Simulation summary

Formula; Space group; Case; Functional; Remark; Result
wurtzite GaN; P6_3mc, #186; complex of a F substitutional on N and a Be substitutional on Ga, charge +1, atom: Be with 3 N at 1.70 to 1.71 Å, part of the defect; PBEsol ΔSCF on r²SCAN geometries; such values missed their lab check, which had only other elements; Be 1s binding energy minus that of beryllium substituting for gallium in charge state -1 1.08 eV
alpha-Al2O3; R-3c; V on Al's site, neutral, 2 unpaired electrons, 1e20 defects/cm³; r²SCAN + T-matrix and Boltzmann transport; "this method missed its lab check; leaves out scattering by the defect's spin or reorientation"; "lattice thermal conductivity perpendicular to the c axis at 300 K 35.7 W m-1 K-1; κL ∥ c at 300 K 36.6 W m-1 K-1"
monoclinic Ga2O3; -; Cd substitutional on Ga, charge 0, spin 1/2, on the Ga site with 6 O at a mean 2.00 Å, about C1 symmetry, nucleus: O with 2 Ga at 1.88 to 2.02 Å and 1 Cd at 2.17 Å, with the most spin; HSE06; -; local p-channel spin population (PAW-sphere projection) 0.441 electrons
OH on alpha-cristobalite SiO2(101) bearing 4.9 surface Cl per nm²; -; coverage 0.61 per nm², reacted: its O on 1 Si, Cl came loose from the slab, and in the surface 1 Si-Cl bond opened; RPBE-D3//r²SCAN+rVV10; "not checked against measurements; other products may be lower"; E_ads for reactive adsorption from the gas phase (negative if exothermic) -1.22 eV
clean GaAs(110) slab; -; Al atom (bonded to 3 C, and to As of the surface) of intact adsorbed AlMe3, surface coverage 0.74 nm⁻²; PBEsol ΔSCF on r²SCAN+rVV10 geometries; "its lab check passed, but had no case like this; its calibration, in a metal, may not carry over"; Al 2p3/2 core-level binding energy (CLBE, from the surface's pre-adsorption vacuum level, aligned to one measured peak) 78.05 eV
gaseous La(OMe)2; -; name: dimethoxolanthanum; G0W0@ωB97X-D3(BJ)//ωB97X-D3(BJ); not checked against measurements; "BE of occupied level 7 (levels counted from the highest, degeneracies grouped) 20.9 eV; BE of occupied level 8 (levels counted from the highest, degeneracies grouped) 21.2 eV; BE of occupied level 9 (levels counted from the highest, degeneracies grouped) 25.2 eV; BE of occupied level 10 (levels counted from the highest, degeneracies grouped) 25.4 eV; BE of occupied level 11 (levels counted from the highest, degeneracies grouped) 25.4 eV; BE of occupied level 12 (levels counted from the highest, degeneracies grouped) 29.7 eV"
Ni adatom on freestanding 1L b-Sb (buckled antimonene); -; -; dielectric-dependent range-separated hybrid r²SCAN; such values missed their lab check; "ε(0/-1) − Ev 2.35 eV; Ec − ε(0/-1) 0.17 eV; ε(0/-1) − E_vac -3.28 eV"
Cl diffusion along the Σ11 (113)[1-10] symmetric tilt grain boundary in bcc Mo; -; -; r2SCAN; this method missed its lab check; "[1-10] diffusion activation energy, migration plus any defect formation 0.94 eV; [33-2] diffusion activation energy, migration plus any defect formation 3.58 eV; activation energy in the easiest direction minus the bulk value -2.13 eV; minimum Qgb plus segregation energy, relative to lattice diffusion -4.72 eV"
zinc-blende AlSb; -; K substitutional on Al, under the most favourable growth conditions for the dopant, Δμ_K = -1.21 eV and Δμ_Al = -0.43 eV relative to the elemental phases; r²SCAN+rVV10 with HSE06 band edges + a polaron self-interaction correction; "not converged with the cell's size; not checked against measurements"; "formation energy E_f of the defect with charge -1 for a Fermi level at the top of the valence band 3.96 eV; formation energy with the Fermi level at midgap 3.08 eV"
bare Cu(100); -; ordered monolayer of the phosphonic acid C11H26NO3P (R-PO(OH)2 → RPO3H* + ½ H2, R = 11-aminoundecyl), 4.51 molecules per nm², 2 per cell; optB88-vdW on rev-vdW-DF2 geometries; "this kind of calculation missed its lab check; such changes were mostly too negative; noisy by about 0.05 eV"; work function shift relative to the uncoated surface -0.28 eV
reaction Ir(EtCp)(chd)* → Ir(cyclo[C(CHCH3)CHCHCHCH])(chd)* + H* on Ir(111) precovered with 5.6 CO per nm²; -; 1.61 nm² cell, chd: 1,3-cyclohexadiene; harmonic transition-state theory on rev-vdW-DF2; "this method missed its lab check on clean surfaces' barriers; any barrier to entering the layer is left out; may be too fast, as any rise to the separated fragments isn't counted"; log10(reaction probability per collision from the gas) at 300 °C, site blocking by the layer ignored -1.1
Ru2Al3; I4/mmm, #139; Cr substitutional on Al, most favorable crystallographically distinct site, rich conditions limited only by the pure elements or spontaneous vacancies, no other intermetallics or compounds included; r2SCAN; not checked against measurements; "defect formation energy of dissolved Cr, Ru-rich chemical potentials, bulk Cr reference 0.27 eV; defect formation energy of dissolved Cr, Al-rich chemical potentials, bulk Cr reference 1.55 eV"
monoclinic HfO2; P2_1/c, #14; complex of an In substitutional on Hf and a F substitutional on O, charge-state-specific ground-state geometry; HSEsol; "the supercell may bias an open shell's anisotropy; not checked against measurements"; "biaxial strain coefficient of the formation energy ((001) plane, tensile strain positive) in charge state +1, Fermi energy at the valence-band maximum -41 meV/%; slope of defect formation energy vs. tensile strain, uniaxial stress along [100], charge +1, Fermi level at the valence band edge 0 meV/%"
2H-AlN; -; complex of an Al vacancy and a Zr substitutional on Al, charge +1, spin 3/2, about Cs symmetry, nucleus: N with 3 Al at 1.87 to 1.89 Å, with the most spin, mean of 2 alike; HSE06; the ground state is unsure; "¹⁴N isotropic hyperfine coupling constant 9.45 MHz; dipolar hyperfine coupling T of ¹⁴N (A∥ = A_iso + 2T) 12.5 MHz; ¹⁴N nuclear quadrupole coupling constant 5.59 MHz; quadrupolar asymmetry parameter ηQ 0.02; Voronoi spin population of the atom 0.840 electrons; site-projected net spin of s character (PAW sphere) 0.021 electrons"
BN; F-43m, #216; N recoil, coordination 4 B, 184-atom box, 0 K, recoil angle ≈3° to [111] and 68° to a PKA-to-neighbor bond vector, impact parameter b = 0.2 Å for B 4.7 Å ahead; r²SCAN molecular dynamics; "not checked against measurements; from the kinematics of one head-on collision with a free atom"; "minimum incident Xe ion energy to transfer the threshold displacement energy (any surviving defect) 89.3 eV; minimum incident electron energy to transfer the threshold displacement energy (any surviving defect) 170 keV"
heavily doped InSb (F-43m) with 6.25% substitution of In by Cd ([Cd] = 9.0×10²⁰ cm⁻³); -; neutral dopants in a periodic supercell, lattice constants fixed at the undoped r2SCAN+rVV10 values, without SOC; HSE06 on r²SCAN geometries; not checked against measurements; rms hole–impurity matrix element times supercell volume at momentum transfer 0.68 Å⁻¹, 0.27 eV from the band edge 72 eV Å³